## AlYN2 (space group P3m1)
GGA-PBEsol results
static dielectric constant: 12.4

## Ge3HfO8 (space group P2/m)
GGA-PBEsol results
volumetric mass density: 7.146 g cm⁻³
average nearest-neighbor distance: 1.915 angstrom
a: 4.520 angstrom
length of lattice vector b: 2.971 angstrom
unit-cell edge length c: 9.073 angstrom
lattice angle β of the conventional cell: 90.31 degrees